Q: What does MACE-MPA-0 (machine-learned potential) give for Co2CuAl (C2/c)?
A: The energy of formation is -0.1 eV/atom.